Simulation summary

Ti6Al2C (titanium aluminum carbide) in P4/mmm, No. 123 | DFT (r2SCAN) | near-Fermi-level density of states (DOS, window half-width ≈ 0.2 eV): 0.903 states/eV per atom
SrGe2Br6 in C2/m | optB88-vdW | average electron effective mass: 0.61 m_e